- TaWMo4RuIr [#25]: r2SCAN lattice parameter a 4.974 Å, lattice constant b 4.977 Å, unit-cell edge length c 5.039 Å, ρ 13.87 g/cm³, average nearest-neighbour interatomic distance 2.559 Å
- Sc3In2N5 [Immm]: PBEsol lowest Γ-point phonon frequency excluding acoustic modes (imaginary reported as negative) 110.0 cm⁻¹
- CsInZnF6 [#149]: PET-MAD-S 1.6+D3(BJ) (machine-learned potential) bulk modulus K 36 GPa
- LaLiCdAs2 [P3m1]: LDA directionally averaged hole effective mass (harmonic mean) 0.224 m₀